[HISS] Zr3Pt2AuAl3 [P31m], neutral Au-on-Al antisite, 54-atom cell: near-Fermi-level density of states (DOS, window half-width ≈ 0.4 eV) = 0.407 states/eV per atom
[r2SCAN meta-GGA] ScPd2Ni [P4/mmm, No. 123], point defect Cu(Ni), 12.5% Cu: near-Fermi-level density of states (DOS, window half-width ≈ 0.4 eV) = 0.610 states/eV per atom, spin polarisation in the vicinity of the Fermi level = -39.97 %, max. atomic spin moment ms = 0.391 Bohr magnetons
[HSE06 hybrid DFT] HfTa7C8 [P2/m, No. 10], neutral point defect Hf(Ta) (site 1 of 5), 32-atom cell: near-Fermi-level density of states (DOS, window half-width ≈ 0.4 eV) = 0.249 states/eV per atom
[HSE06 hybrid DFT] Mg3Pd2AuGa3 [P-62m, No. 189], neutral point defect V(Ga), 27-atom cell: near-Fermi-level density of states (DOS, window half-width ≈ 0.4 eV) = 0.287 states/eV per atom
[HSE12s] Pt2Zn3Sn2 [P63/mmc, No. 194], neutral point defect Zn(i), 42-atom cell: near-Fermi-level density of states (DOS, window half-width ≈ 0.4 eV) = 0.211 states/eV per atom
[DFT-LDA] HfZrAuAg [P4mm]: near-Fermi-level density of states (DOS, window half-width ≈ 0.4 eV) = 0.527 states/eV per atom
[GGA-PBEsol] Zr4Zn2In5 [P2/m, No. 10]: near-Fermi-level density of states (DOS, window half-width ≈ 0.4 eV) = 0.475 states/eV per atom
[r2SCAN-L] Nb2CN [Cmc21, No. 36], point defect B(N), 1 in 8: near-Fermi-level density of states (DOS, window half-width ≈ 0.4 eV) = 0.616 states/eV per atom
[HSE06 hybrid DFT] Li4Ba3Bi4 [C2/m]: near-Fermi-level density of states (DOS, window half-width ≈ 0.4 eV) = 0.115 states/eV per atom
[HSE06 hybrid DFT] TaW3 [P4/mmm, No. 123]: near-Fermi-level density of states (DOS, window half-width ≈ 0.4 eV) = 0.329 states/eV per atom
[r2SCAN meta-GGA] TaRhCu2 [I-4m2, No. 119], neutral point defect Rh(Ta), 36-atom cell: near-Fermi-level density of states (DOS, window half-width ≈ 0.4 eV) = 0.502 states/eV per atom
[GGA-PBEsol] Ca2YAl9 [R-3m, No. 166], neutral point defect V(Al) (site 3 of 3), 48-atom cell: near-Fermi-level density of states (DOS, window half-width ≈ 0.4 eV) = 0.436 states/eV per atom